{"compound": "Ru1 V2", "space_group": "No. 164", "method": "PET-OMat-S (machine-learned potential)", "volume [Å³ per atom]": 13.4}
{"compound": "NaLiBe2Sb2", "space_group": "P-3m1", "system": "+1.2% uniaxial strain along [11-20]", "method": "GGA-PBEsol", "remark": "without LO-TO splitting", "top zone-centre optical mode [cm-1]": 476}